First-principles data

Calculations on a neutral native O interstitial in YCu₃O₄ in Pm-3n, #223 (32-atom cell, from the pure elements) with HSE06 (remark: doubtful: it includes the strain energy of another functional's geometry) yield a defect formation energy of 2.25 eV.
Calculations on a neutral native Mo interstitial in ordered W₀.₅Mo₁.₅C in P2, #3 (24-atom cell, from the pure elements) with OFR2 (remark: doubtful: it includes the strain energy of another functional's geometry) yield a defect formation energy of 5.88 eV.
Calculations on a neutral missing vanadium atom in Ti₂VAu in P4₂/mmc, #131 (32-atom cell, from the pure elements) with PBEsol (remark: doubtful) yield a defect formation energy of 2.71 eV.
With r2SCAN, we obtain for the neutral O interstitial in Zr₄RhGa in I422, #97 (24-atom cell, from the pure elements) a defect formation energy of -4.71 eV.
With PET-OMat-S (machine-learned potential), we obtain for the neutral Cu interstitial in LaTl₂P₂S₇ in C2/m, #12 (24-atom cell, from the pure elements) a defect formation energy of 0.48 eV.
With LDA, we obtain for a neutral Mo vacancy (next to 3 Se and 3 Te) in a sheet of ZrMo2Se4Te2 (27-atom cell, from the pure elements) (remark: doubtful: it includes the strain energy of another functional's geometry) a defect formation energy of 3.09 eV.
With PBEsol, we obtain for a neutral missing Y atom (next to 1 Sn and 5 Te) in Y₅SnTe₄ in I4/m, #87 (30-atom cell, from the pure elements) a defect formation energy of 1.33 eV.
Calculations on a neutral missing Se atom (site 5 of 8) in ordered Mg₀.₅Zn₀.₅Se in Cm, #8 (32-atom cell, from the pure elements) with r2SCAN yield a defect formation energy of 3.90 eV.
Calculations on a neutral missing Cr atom in TaCrGaC in P-6m2, #187 (32-atom cell, from the pure elements) with HSE06 (remark: doubtful: it includes the strain energy of another functional's geometry) yield a defect formation energy of 2.68 eV.
With PBEsol, we obtain for a neutral Si vacancy (14-fold site) in Ti2NbSi6 in C222 (36-atom cell, from the pure elements) a defect formation energy of 3.23 eV.
Calculations on a neutral missing Sb atom in Sr₄Sb₃ in I-43d, #220 (28-atom cell, Sr-rich) with LAK (remark: doubtful: it includes the strain energy of another functional's geometry) yield a defect formation energy of -2.06 eV.
With HSE06, we obtain for a neutral missing Ba atom (next to 5 Ag and 2 Cu) in Ba₄Ag₃Cu in Pmm2, #25 (32-atom cell, from the pure elements) (remark: doubtful: it includes the strain energy of another functional's geometry) a defect formation energy of 1.49 eV.
With r2SCAN, we obtain for a neutral missing Cu atom in LuScCu₂O₂Se₂ in P4mm, #99 (32-atom cell, from the pure elements) (remark: doubtful: it includes the strain energy of another functional's geometry) a defect formation energy of -0.07 eV.
With PET-MAD-S 1.6 (machine-learned potential), we obtain for a neutral missing Mg atom in SrMg₂Ag₉ in R-3m, #166 (48-atom cell, from the pure elements) a defect formation energy of 1.49 eV.
With r²SCAN+SOC, we obtain for a neutral native Al interstitial in ordered In₀.₆Al₀.₄As₀.₂Sb₀.₈ in C2, #5 (30-atom cell, from the pure elements) (remark: doubtful: it includes the strain energy of another functional's geometry) a defect formation energy of 2.68 eV.
Calculations on a neutral missing Ni atom (10-fold site) in Ni₅AlAs in P4/mmm, #123 (28-atom cell, from the pure elements) with r2SCAN yield a defect formation energy of 1.18 eV.
Calculations on a neutral missing Pb atom (site 3 of 4) in Pb₄Sn₃S₇ in Imm2, #44 (28-atom cell, from the pure elements) with r2SCAN yield a defect formation energy of 1.29 eV.
With r²SCAN+SOC, we obtain for a neutral missing Ga atom (5-fold site) in Ca₂Ir₄Ga₃Sn in P-4m2, #115 (30-atom cell, from the pure elements) (remark: doubtful: it includes the strain energy of another functional's geometry) a defect formation energy of 3.09 eV.
Calculations on a neutral missing Ge atom in Ag₂In₂GeSe₆ in Cc, #9 (44-atom cell, from the pure elements) with PBEsol yield a defect formation energy of 2.13 eV.
With r²SCAN+rVV10, we obtain for the neutral Cu interstitial in Sr₂NH in R-3m, #166 (28-atom cell, from the pure elements) a defect formation energy of 2.86 eV.
Calculations on a neutral native Ag interstitial in AgAuS₂ in C2/m, #12 (36-atom cell, from the pure elements) with N12 (remark: doubtful: it includes the strain energy of another functional's geometry) yield a defect formation energy of 0.59 eV.
With r2SCAN, we obtain for the neutral Ar interstitial in Sc₃S₂ in R-3m, #166 (35-atom cell, Sc-rich) a defect formation energy of 3.89 eV.
Calculations on a neutral missing Zr atom (site 1 of 2) in Zr₄AsN₂S in P-6m2, #187 (32-atom cell, from the pure elements) with PBEsol yield a defect formation energy of 2.48 eV.
With PBEsol, we obtain for a neutral Ni-on-Fe antisite defect (next to 5 Ni and 7 Pt) in Fe₃Pt₄PdNi₄ in Pm, #6 (24-atom cell, from the pure elements) a defect formation energy of 0.25 eV.